InB2AlP4 (space group Amm2), uniaxial strain ∥ [001]: +2%, transverse dimensions constant; PET-MAD-S 1.6+D3(BJ) (machine-learned potential); lowest Γ-point phonon frequency excluding acoustic modes (imaginary reported as negative): 69.10 cm-1
GeSi4C5 (space group R3m); PBE; m_e*: 0.33 mₑ
CaZrCd4Sb4 (space group P2/m); RPBE; E_form: -0.21 eV per atom
FeSe (space group P4/nmm); rev-vdW-DF2 (remark: doubtful); D(E) averaged from about 0.2 eV below to about 0.2 eV above E_F: 0.754 states/eV per atom; average Fermi velocity: 2.443 10⁵ m/s
SnGe (space group I-4m2); PBEsol; V/N: 22.5 Å^3/atom
Ti2ZrSi2 (space group I4/mmm); PBEsol; D(E) averaged from about 0.2 eV below to about 0.2 eV above E_F: 0.700 states/eV per atom; free-carrier plasma energy averaged over all directions: 3.730 eV; unscreened plasma energy in the basal plane: 4.198 eV; intraband plasma energy for polarisation parallel to the c axis: 2.548 eV; (ρλ)_avg over directions: 13.57 10⁻¹⁶ Ω m²; in-plane ρλ product: 10.65 10⁻¹⁶ Ω m²
VSn2S6, ultrathin sheet; MS2 (remark: doubtful); D(E) averaged from about 0.2 eV below to about 0.2 eV above E_F: 0.311 states/eV per atom
Al4P3As (space group Cm), -1.2% uniaxial strain along [010]; HSE06@PBE; computed E_g^dir: 2.358 eV